Relaxed structures from a DFT study of these cases:
- a Si dangling bond (backed by two O and one Si) with added O near the interface of SiO2 on Si(001) (model 2)
- a Si dangling bond (backed by two O and one Si) near the interface of SiO2 on Si(001) (model 2)

They can include metastable forms and reference structures, such as a clean host or a free molecule. Learned potentials proposed many of the starting structures, and made any amorphous part.

A periodic cell (H5O85Si167, charge +1), relaxed in HSE06:
257
Lattice="12.1738 0 0 0 12.1738 0 0.0833 -0.0539 29.9199" pbc="T T T"
H 12.075 8.169 0.08
Si 9.023 6.939 0.236
Si 7.011 10.741 0.583
Si 4.088 5.248 0.682
O 7.812 7.921 0.699
Si 0.903 0.406 0.865
O 8.575 5.566 0.96
Si 10.038 3.001 1.114
O 3.882 6.798 1.083
Si 11.122 7.742 1.115
H 3.502 1.218 1.183
Si 4.889 1.748 1.249
Si 12.171 4.086 1.239
O 2.024 11.427 1.167
Si 10.888 11.632 1.3
O 2.976 9.094 1.902
Si 7.294 8.834 1.974
Si 6.135 0.05 2.24
Si 1.112 2.334 2.324
Si 8.719 4.58 2.256
Si 4.726 3.754 2.38
Si 3.531 7.647 2.429
Si 9.905 1.145 2.51
Si 12.029 6.058 2.48
Si 10.972 9.638 2.491
Si 2.499 10.556 2.465
Si 5.573 7.992 3.529
Si 6.725 4.257 3.55
Si 9.015 9.173 3.644
Si 4.341 11.484 3.627
Si 7.917 0.65 3.659
Si 2.948 2.996 3.688
Si 1.781 6.664 3.705
Si 10.258 5.445 3.839
Si 0.623 10.206 3.836
Si 11.631 1.806 3.897
Si 6.122 6.111 4.905
Si 3.67 1.152 4.978
Si 7.297 2.466 5.005
Si 4.929 9.704 5.029
Si 8.481 10.98 5.032
Si 2.382 4.827 5.052
Si 9.627 7.336 5.058
Si 0.038 12.09 5.132
Si 10.959 3.646 5.174
Si 1.215 8.413 5.171
Si 4.285 5.458 6.306
Si 1.889 0.544 6.412
Si 5.479 1.808 6.354
Si 9.101 3.019 6.435
Si 7.848 6.682 6.414
Si 11.495 7.869 6.431
Si 3.097 9.072 6.404
Si 6.697 10.339 6.413
Si 10.33 11.519 6.407
Si 0.613 4.255 6.486
Si 6.091 -0.011 7.738
Si 4.877 3.638 7.712
Si 3.68 7.248 7.74
Si 9.737 1.175 7.757
Si 1.248 2.378 7.76
Si 8.496 4.855 7.773
Si 12.143 6.073 7.812
Si 7.273 8.508 7.772
Si 10.934 9.706 7.778
Si 2.479 10.899 7.764
Si 7.923 0.556 9.099
Si 11.587 1.756 9.104
Si 3.066 3.007 9.103
Si 6.68 4.225 9.122
Si 10.327 5.438 9.148
Si 1.837 6.689 9.109
Si 5.461 7.886 9.131
Si 9.109 9.088 9.12
Si 0.621 10.309 9.1
Si 4.288 11.541 9.11
Si 7.293 2.36 10.445
Si 10.965 3.578 10.449
Si 2.446 4.843 10.435
Si 3.665 1.169 10.474
Si 6.09 6.069 10.478
Si 9.731 7.286 10.484
Si 1.234 8.511 10.483
Si 4.866 9.727 10.479
Si 8.536 10.92 10.474
Si 12.197 12.11 10.489
Si 5.486 1.757 11.834
Si 9.133 2.932 11.773
Si 0.627 4.216 11.779
Si 4.259 5.444 11.811
Si 7.917 6.679 11.839
Si 11.564 7.908 11.827
Si 6.702 10.34 11.81
Si 1.857 0.531 11.853
Si 3.042 9.155 11.854
Si 10.376 11.472 11.851
Si 1.283 2.403 13.126
Si 4.905 3.609 13.15
Si 8.509 4.765 13.075
Si 12.143 6.043 13.102
Si 3.649 7.295 13.13
Si 9.741 1.123 13.166
Si 7.359 8.568 13.171
Si 6.04 12.096 13.226
Si 11.021 9.69 13.293
Si 2.414 10.91 13.328
Si 11.627 1.764 14.415
Si 10.3 5.376 14.413
Si 1.773 6.714 14.413
Si 5.522 7.896 14.436
Si 7.888 0.526 14.523
Si 3.122 2.966 14.502
Si 6.741 4.192 14.499
Si 9.168 9.109 14.632
Si 4.258 11.482 14.695
Si 0.611 10.305 14.787
Si 2.563 4.922 15.649
Si 11.02 3.571 15.737
Si 6.373 6.147 15.734
Si 9.415 7.051 15.798
Si 7.404 2.391 15.864
Si 12.193 0.14 15.996
Si 3.716 1.217 16
Si 4.779 9.51 15.995
Si 8.592 11.009 16.012
Si 1.109 8.306 16.056
O 7.887 6.579 16.366
Si 0.66 4.419 16.939
Si 4.277 5.929 16.952
Si 9.375 2.629 17.131
Si 6.852 9.766 17.076
Si 10.131 0.322 17.187
Si 11.392 7.176 17.194
Si 5.645 1.812 17.284
Si 3.216 8.116 17.285
Si 1.829 0.89 17.369
O 12.159 5.787 17.555
O 6.174 0.529 18.21
O 5.384 3.101 18.258
H 2.161 11.923 18.259
Si 1.548 2.996 18.54
O 9.159 3.426 18.577
Si 4.393 4.336 18.66
O 10.906 7.605 18.685
O 10.47 10.124 18.845
O 3.032 8.431 18.889
O 6.553 10.189 18.862
O 2.975 3.64 19.034
Si 7.221 8.53 18.95
Si 10.602 11.674 19.291
Si 6.003 11.678 19.433
O 6.201 7.514 19.65
Si 10.236 8.728 19.592
O 8.622 8.5 19.737
O 4.46 11.545 19.782
O 0.623 2.923 19.864
O 5.032 5.085 19.946
O 12.094 11.949 19.871
Si 8.971 3.253 20.179
O 8.053 1.953 20.423
Si 2.902 8.309 20.5
O 9.55 11.947 20.496
Si 5.399 6.481 20.663
O 6.906 11.891 20.726
O 10.392 2.942 20.863
O 8.263 4.5 20.934
O 1.398 7.904 20.924
O 2.303 0.128 20.96
O 10.987 8.782 21
Si 8.26 0.517 21.121
O 4.031 7.264 21.05
O 3.151 9.755 21.148
Si 3.562 11.3 21.108
Si 11.954 2.837 21.225
Si 0.715 0.058 21.261
Si 12.178 7.976 21.753
O 0.141 1.417 21.903
O 6.362 6.04 21.888
O 11.634 6.469 21.866
O 0.126 3.974 22.284
Si 7.356 4.797 22.267
O 0.548 11.037 22.296
O 4.471 11.578 22.39
H 8.383 0.57 22.574
O 6.575 3.433 22.685
Si 11.975 5.374 22.991
O 0.144 8.697 23.199
O 8.252 5.203 23.552
Si 12.195 10.265 23.596
O 4.997 1.564 23.683
O 1.11 5.87 23.762
O 10.675 10.759 23.834
Si 4.588 0.021 23.872
Si 6.102 2.671 24.045
O 10.787 5.327 24.058
Si 9.397 4.806 24.637
O 3.143 12.017 24.562
O 5.705 11.444 24.741
O 7.322 1.917 24.806
O 9.546 3.199 24.78
O 8.179 10.638 24.816
O 0.956 10.583 24.878
O 5.431 3.768 25.001
O 3.198 5.259 25.019
O 5.578 6.371 24.958
O 6.28 8.899 24.992
Si 9.693 11.109 25.071
O 9.619 0.553 25.246
Si 1.619 5.443 25.223
Si 6.71 10.394 25.419
Si 8.807 1.938 25.466
Si 4.708 5.111 25.482
O 0.944 4.011 25.621
Si 2.356 11.036 25.566
Si 5.994 7.61 25.906
O 3.258 9.748 25.936
O 9.132 5.496 26.074
O 1.251 6.643 26.245
O 10.284 10.202 26.264
O 2.878 2.489 26.534
Si 1.348 2.938 26.777
O 7.309 7.251 26.769
O 0.416 1.589 26.86
O 4.78 7.902 26.926
O 8.718 2.217 27.049
O 6.673 10.512 27.047
O 2.097 11.779 26.967
O 4.714 5.13 27.096
H 3.579 2.612 27.179
Si 8.22 6.031 27.299
Si 3.688 9.009 27.322
O 11.992 8.531 27.534
Si 1.057 7.451 27.634
Si 11.095 9.896 27.615
Si 0.844 0.267 27.729
O 7.268 4.799 27.765
O 11.951 11.243 27.897
O 2.388 8.317 27.976
O 5.392 2.894 28.092
Si 5.735 4.485 28.149
O 1.141 3.726 28.154
O 5.484 0.273 28.302
O 4.409 10.035 28.357
Si 5.818 10.85 28.41
O 9.245 0.157 28.545
O 9.096 6.584 28.548
Si 8.835 1.721 28.567
O 0.883 6.296 28.772
O 9.971 9.795 28.798
Si 5.827 1.661 29.064
O 1.209 0.774 29.222
O 7.416 1.824 29.324
Si 1.28 4.803 29.325
O 9.836 2.648 29.428
O 5.447 5.108 29.6
Si 9.364 11.098 29.626
O 2.838 4.742 29.805

A periodic cell (H5O85Si167, net moment 1 μB), relaxed in HSE06:
257
Lattice="12.1738 0 0 0 12.1738 0 0.0833 -0.0539 29.9199" pbc="T T T"
H 12.073 8.173 0.083
Si 9.022 6.932 0.223
Si 7.006 10.732 0.585
Si 4.095 5.242 0.675
O 7.811 7.91 0.695
Si 0.897 0.399 0.874
O 8.582 5.555 0.946
Si 10.038 2.99 1.108
O 3.894 6.792 1.077
Si 11.12 7.733 1.112
H 3.5 1.212 1.182
Si 4.887 1.741 1.249
Si 12.171 4.074 1.241
O 2.021 11.418 1.164
Si 10.883 11.622 1.306
O 2.979 9.084 1.896
Si 7.295 8.821 1.973
Si 6.132 0.041 2.24
Si 8.721 4.572 2.248
Si 1.112 2.324 2.33
Si 4.729 3.748 2.377
Si 3.535 7.637 2.425
Si 9.904 1.138 2.511
Si 12.03 6.049 2.477
Si 10.969 9.626 2.492
Si 2.499 10.545 2.461
Si 6.73 4.246 3.546
Si 5.576 7.98 3.528
Si 9.013 9.159 3.644
Si 4.341 11.471 3.626
Si 7.917 0.638 3.658
Si 2.952 2.986 3.687
Si 1.785 6.652 3.7
Si 10.259 5.434 3.836
Si 0.625 10.192 3.833
Si 11.631 1.795 3.899
Si 6.129 6.098 4.904
Si 3.674 1.14 4.976
Si 7.301 2.455 5.003
Si 4.934 9.692 5.028
Si 8.483 10.967 5.032
Si 2.386 4.817 5.051
Si 9.629 7.322 5.058
Si 0.041 12.075 5.131
Si 10.962 3.636 5.174
Si 1.22 8.4 5.168
Si 4.292 5.443 6.304
Si 1.893 0.528 6.408
Si 5.485 1.792 6.353
Si 9.106 3.004 6.435
Si 7.854 6.666 6.416
Si 11.501 7.854 6.43
Si 3.103 9.056 6.402
Si 6.702 10.323 6.415
Si 10.334 11.502 6.407
Si 0.618 4.242 6.485
Si 4.884 3.621 7.71
Si 3.691 7.232 7.738
Si 6.098 12.148 7.739
Si 9.743 1.159 7.756
Si 1.254 2.36 7.755
Si 8.503 4.838 7.775
Si 12.15 6.059 7.811
Si 7.279 8.492 7.775
Si 10.94 9.689 7.779
Si 2.486 10.885 7.761
Si 7.931 0.538 9.101
Si 11.595 1.737 9.102
Si 3.073 2.983 9.096
Si 6.687 4.207 9.124
Si 10.337 5.421 9.15
Si 1.849 6.67 9.104
Si 5.469 7.868 9.136
Si 9.116 9.07 9.124
Si 0.63 10.294 9.097
Si 4.296 11.52 9.11
Si 7.301 2.342 10.448
Si 10.978 3.559 10.448
Si 2.455 4.819 10.425
Si 3.675 1.149 10.472
Si 6.1 6.048 10.482
Si 9.739 7.266 10.488
Si 1.251 8.495 10.474
Si 4.877 9.71 10.486
Si 8.546 10.903 10.478
Si 0.031 12.092 10.491
Si 5.495 1.731 11.837
Si 9.146 2.914 11.771
Si 0.645 4.188 11.777
Si 4.264 5.412 11.805
Si 7.922 6.664 11.849
Si 11.584 7.891 11.813
Si 6.715 10.319 11.817
Si 1.871 0.504 11.853
Si 3.052 9.132 11.857
Si 10.388 11.448 11.855
Si 1.31 2.377 13.129
Si 8.514 4.741 13.08
Si 12.158 6.023 13.083
Si 3.662 7.26 13.118
Si 9.752 1.107 13.163
Si 4.911 3.581 13.152
Si 7.37 8.552 13.186
Si 6.055 12.078 13.235
Si 11.03 9.657 13.288
Si 2.432 10.89 13.336
Si 11.646 1.745 14.406
Si 10.317 5.373 14.393
Si 1.783 6.686 14.4
Si 5.519 7.885 14.435
Si 7.908 0.514 14.529
Si 3.143 2.931 14.526
Si 6.742 4.16 14.505
Si 9.174 9.108 14.654
Si 4.278 11.452 14.708
Si 0.617 10.286 14.781
Si 2.578 4.901 15.65
Si 11.046 3.569 15.705
Si 6.389 6.127 15.719
Si 9.423 7.032 15.794
Si 7.408 2.365 15.886
Si 12.201 0.127 15.997
Si 3.761 1.181 16.033
Si 1.118 8.279 16.041
Si 4.823 9.497 16.006
Si 8.612 11.011 16.018
O 7.919 6.487 16.347
Si 7.027 9.452 16.806
Si 0.67 4.406 16.942
Si 4.303 5.904 16.94
Si 9.4 2.667 17.107
Si 10.134 0.35 17.174
Si 11.393 7.159 17.193
Si 3.238 8.104 17.247
Si 1.844 0.864 17.363
Si 5.696 1.735 17.361
O 12.165 5.77 17.562
O 6.231 0.45 18.27
O 5.425 3.057 18.3
H 2.136 11.898 18.269
Si 1.575 2.971 18.53
O 9.22 3.547 18.516
Si 4.431 4.31 18.653
O 10.896 7.602 18.674
O 3.007 8.415 18.842
O 10.507 10.125 18.813
O 3.004 3.618 19
Si 7.125 8.746 19.047
Si 10.552 11.674 19.27
O 6.402 10.131 19.503
O 6.241 7.479 19.572
Si 10.208 8.738 19.563
Si 5.983 11.693 19.585
O 8.606 8.549 19.701
O 4.403 11.781 19.834
O 0.695 2.891 19.886
O 5.012 5.1 19.941
O 12.019 11.991 19.897
Si 9.029 3.376 20.117
O 8.184 2.035 20.325
O 9.435 11.897 20.43
Si 2.905 8.347 20.454
Si 5.414 6.521 20.608
O 10.454 3.159 20.825
O 6.805 0.015 20.878
O 8.252 4.569 20.895
O 1.411 7.924 20.914
O 2.225 0.205 21.002
O 4.056 7.331 21.012
O 10.979 8.786 20.973
O 3.101 9.829 21.033
Si 8.273 0.631 21.102
Si 3.494 11.38 21.098
Si 11.984 2.897 21.221
Si 0.638 0.109 21.279
Si 12.179 7.997 21.719
O 12.204 1.457 21.921
O 6.34 6.064 21.87
O 11.651 6.483 21.852
Si 7.341 4.828 22.228
O 0.225 4.006 22.29
O 0.5 11.083 22.313
O 4.362 11.544 22.433
H 8.544 0.763 22.532
O 6.581 3.444 22.649
Si 11.992 5.395 22.979
O 0.142 8.714 23.174
O 8.235 5.208 23.531
Si 12.18 10.271 23.595
O 4.992 1.565 23.653
O 1.09 5.919 23.795
Si 4.558 0.032 23.878
O 10.656 10.743 23.855
Si 6.096 2.678 24.001
O 10.778 5.308 24.017
Si 9.385 4.811 24.607
O 3.135 12.066 24.626
O 5.685 11.456 24.743
O 7.306 1.93 24.79
O 9.53 3.206 24.784
O 8.159 10.639 24.82
O 0.95 10.587 24.877
O 5.416 3.773 24.957
O 3.183 5.261 25.025
O 5.562 6.379 24.951
O 6.255 8.906 24.993
Si 9.671 11.109 25.078
O 9.599 0.554 25.248
Si 1.607 5.454 25.235
Si 6.687 10.402 25.414
Si 8.787 1.942 25.456
Si 4.7 5.109 25.462
O 0.932 4.019 25.627
Si 2.341 11.047 25.58
Si 5.975 7.614 25.903
O 3.244 9.756 25.946
O 9.127 5.514 26.045
O 1.249 6.643 26.274
O 10.255 10.206 26.281
O 2.862 2.482 26.539
Si 1.336 2.942 26.779
O 7.292 7.252 26.764
O 0.402 1.594 26.869
O 4.762 7.901 26.929
O 8.696 2.209 27.045
O 6.659 10.512 27.045
O 2.069 11.764 26.994
O 4.718 5.115 27.078
H 3.571 2.631 27.169
Si 8.216 6.035 27.278
Si 3.676 9.014 27.327
O 11.983 8.538 27.547
Si 11.076 9.898 27.624
Si 0.821 0.27 27.741
O 7.272 4.796 27.748
Si 1.049 7.459 27.654
O 11.92 11.253 27.91
O 2.378 8.326 27.994
O 5.398 2.888 28.084
Si 5.74 4.479 28.134
O 1.137 3.733 28.155
O 5.481 0.269 28.308
O 4.403 10.033 28.366
Si 5.814 10.846 28.412
O 9.232 0.15 28.549
O 9.09 6.583 28.533
Si 8.826 1.716 28.563
O 0.876 6.301 28.793
O 9.957 9.787 28.811
Si 5.825 1.659 29.065
O 1.188 0.779 29.233
O 7.413 1.823 29.331
Si 1.277 4.803 29.332
O 9.835 2.639 29.42
O 5.447 5.102 29.585
Si 9.354 11.095 29.634
O 2.838 4.741 29.805

A periodic cell (H5O85Si167, charge -1), relaxed in HSE06:
257
Lattice="12.1738 0 0 0 12.1738 0 0.0833 -0.0539 29.9199" pbc="T T T"
H 12.064 8.17 0.08
Si 9.019 6.929 0.227
Si 7.005 10.73 0.586
Si 4.092 5.238 0.677
O 7.807 7.905 0.696
Si 0.898 0.397 0.873
O 8.58 5.549 0.945
Si 10.038 2.988 1.111
O 3.885 6.788 1.077
Si 11.116 7.731 1.116
H 3.501 1.211 1.172
Si 12.171 4.073 1.244
O 2.021 11.415 1.162
Si 4.888 1.739 1.25
Si 10.884 11.62 1.304
O 2.977 9.081 1.893
Si 7.293 8.818 1.976
Si 6.13 0.038 2.242
Si 1.113 2.322 2.331
Si 8.721 4.569 2.251
Si 4.729 3.746 2.378
Si 3.532 7.635 2.427
Si 9.903 1.135 2.51
Si 12.029 6.047 2.48
Si 10.966 9.624 2.494
Si 2.497 10.541 2.462
Si 6.73 4.244 3.549
Si 5.573 7.977 3.53
Si 9.012 9.157 3.647
Si 4.338 11.467 3.627
Si 7.916 0.635 3.66
Si 2.952 2.984 3.69
Si 1.784 6.651 3.704
Si 10.258 5.432 3.839
Si 0.624 10.19 3.835
Si 11.63 1.792 3.901
Si 6.128 6.096 4.907
Si 3.673 1.136 4.979
Si 7.3 2.451 5.006
Si 4.931 9.69 5.032
Si 8.481 10.964 5.036
Si 2.386 4.815 5.054
Si 9.627 7.319 5.063
Si 0.038 12.072 5.133
Si 10.961 3.632 5.177
Si 1.217 8.399 5.173
Si 4.293 5.439 6.308
Si 1.891 0.524 6.411
Si 5.484 1.786 6.356
Si 9.105 3 6.439
Si 7.852 6.664 6.422
Si 11.499 7.851 6.436
Si 3.1 9.053 6.407
Si 6.7 10.319 6.42
Si 10.332 11.498 6.411
Si 0.618 4.238 6.49
Si 4.884 3.614 7.712
Si 3.692 7.229 7.741
Si 6.097 12.143 7.746
Si 9.741 1.155 7.761
Si 1.252 2.355 7.76
Si 8.502 4.833 7.781
Si 12.149 6.056 7.816
Si 7.278 8.489 7.783
Si 10.938 9.686 7.786
Si 2.483 10.882 7.767
Si 7.931 0.532 9.109
Si 11.594 1.73 9.108
Si 3.074 2.976 9.101
Si 6.685 4.199 9.128
Si 1.85 6.668 9.106
Si 5.467 7.867 9.144
Si 9.114 9.068 9.133
Si 0.628 10.29 9.106
Si 4.295 11.513 9.116
Si 10.335 5.419 9.155
Si 2.456 4.814 10.424
Si 3.676 1.141 10.48
Si 7.3 2.335 10.456
Si 10.974 3.554 10.451
Si 6.099 6.041 10.482
Si 9.741 7.264 10.496
Si 1.254 8.49 10.48
Si 4.877 9.709 10.498
Si 8.546 10.899 10.491
Si 12.196 12.086 10.502
Si 5.498 1.715 11.849
Si 9.145 2.909 11.78
Si 0.644 4.185 11.775
Si 4.262 5.41 11.804
Si 7.916 6.666 11.848
Si 11.585 7.901 11.819
Si 6.718 10.309 11.832
Si 1.87 0.494 11.857
Si 3.053 9.125 11.867
Si 10.389 11.433 11.873
Si 1.308 2.373 13.127
Si 4.91 3.575 13.145
Si 8.512 4.743 13.08
Si 12.158 6.024 13.074
Si 3.682 7.256 13.129
Si 9.749 1.098 13.173
Si 7.37 8.541 13.201
Si 10.99 9.634 13.318
Si 2.429 10.884 13.346
Si 6.065 12.069 13.259
Si 11.646 1.742 14.408
Si 10.321 5.382 14.383
Si 1.785 6.688 14.387
Si 3.141 2.935 14.521
Si 6.732 4.167 14.5
Si 5.529 7.905 14.474
Si 7.922 0.503 14.562
Si 9.114 9.095 14.729
Si 4.276 11.437 14.722
Si 0.603 10.281 14.777
Si 2.579 4.908 15.645
Si 11.046 3.578 15.69
Si 6.405 6.128 15.732
Si 9.409 7.008 15.812
Si 7.415 2.379 15.881
Si 12.201 0.127 16
Si 3.765 1.185 16.02
Si 1.11 8.273 16.032
Si 4.84 9.51 16.049
Si 8.609 11.008 16.073
O 7.962 6.328 16.362
Si 7.112 9.254 16.673
Si 0.668 4.413 16.933
Si 4.303 5.915 16.933
Si 9.407 2.693 17.107
Si 10.133 0.384 17.17
Si 11.388 7.155 17.183
Si 3.232 8.12 17.233
Si 5.697 1.746 17.346
Si 1.851 0.873 17.353
O 12.165 5.77 17.572
O 6.227 0.459 18.252
O 5.414 3.061 18.295
H 2.148 11.914 18.267
Si 1.575 2.978 18.518
O 9.237 3.579 18.519
Si 4.426 4.319 18.643
O 10.92 7.629 18.667
O 2.989 8.418 18.835
O 10.52 10.151 18.822
O 2.998 3.631 19.004
Si 7.129 8.748 18.979
Si 10.562 11.704 19.259
Si 10.205 8.756 19.547
O 6.41 10.123 19.476
Si 5.993 11.676 19.549
O 6.252 7.483 19.561
O 8.608 8.559 19.676
O 4.413 11.767 19.82
O 0.689 2.904 19.877
O 5.019 5.101 19.936
O 12.034 12.01 19.892
Si 9.032 3.385 20.111
O 8.165 2.056 20.307
Si 2.905 8.345 20.442
O 9.458 11.937 20.435
Si 5.423 6.53 20.586
O 6.811 0.011 20.846
O 10.447 3.137 20.837
O 8.268 4.579 20.905
O 1.412 7.925 20.918
O 2.243 0.203 21.006
O 4.058 7.331 21
O 10.972 8.792 20.967
O 3.103 9.824 21.037
Si 8.265 0.648 21.078
Si 3.509 11.372 21.084
Si 11.985 2.898 21.212
Si 0.653 0.117 21.27
Si 12.173 8.005 21.705
O 12.232 1.467 21.924
O 6.339 6.071 21.864
O 11.644 6.491 21.852
Si 7.342 4.84 22.222
O 0.216 4.012 22.285
O 0.503 11.091 22.307
O 4.376 11.539 22.425
H 8.515 0.788 22.513
O 6.584 3.453 22.649
Si 11.986 5.401 22.971
O 0.137 8.719 23.166
O 8.228 5.217 23.536
O 4.998 1.565 23.649
Si 12.181 10.276 23.582
O 1.087 5.918 23.793
Si 4.565 0.03 23.865
O 10.659 10.751 23.852
Si 6.098 2.682 23.994
O 10.777 5.316 24.018
Si 9.382 4.817 24.603
O 3.141 12.066 24.617
O 5.687 11.457 24.742
O 7.305 1.937 24.793
O 9.531 3.211 24.783
O 8.162 10.64 24.821
O 0.951 10.589 24.869
O 5.41 3.772 24.955
O 3.181 5.262 25.026
O 5.561 6.379 24.952
O 6.258 8.907 24.993
Si 9.674 11.113 25.072
O 9.599 0.558 25.247
Si 1.603 5.453 25.231
Si 6.689 10.404 25.411
Si 8.788 1.947 25.453
Si 4.698 5.109 25.46
O 0.934 4.015 25.625
Si 2.342 11.048 25.568
Si 5.976 7.615 25.901
O 3.245 9.757 25.938
O 9.126 5.516 26.047
O 1.245 6.639 26.274
O 10.258 10.21 26.277
O 2.862 2.481 26.553
Si 1.334 2.943 26.781
O 7.29 7.252 26.766
O 0.403 1.592 26.869
O 4.762 7.903 26.926
O 8.701 2.212 27.043
O 6.66 10.513 27.043
O 2.071 11.765 26.984
O 4.717 5.115 27.076
H 3.571 2.638 27.181
Si 8.216 6.034 27.279
Si 3.676 9.017 27.32
O 11.981 8.536 27.544
Si 11.076 9.899 27.621
Si 0.826 0.268 27.738
O 7.27 4.796 27.748
Si 1.049 7.458 27.652
O 11.926 11.25 27.909
O 2.377 8.329 27.986
O 5.395 2.889 28.086
Si 5.737 4.48 28.134
O 1.125 3.738 28.154
O 5.482 0.271 28.305
O 4.402 10.036 28.359
Si 5.815 10.848 28.411
O 9.233 0.152 28.547
O 9.088 6.582 28.534
Si 8.829 1.718 28.561
O 0.882 6.303 28.794
O 9.956 9.789 28.805
Si 5.825 1.66 29.067
O 1.194 0.775 29.23
O 7.414 1.827 29.325
Si 1.276 4.802 29.335
O 9.836 2.64 29.419
O 5.445 5.105 29.584
Si 9.354 11.095 29.634
O 2.839 4.735 29.798
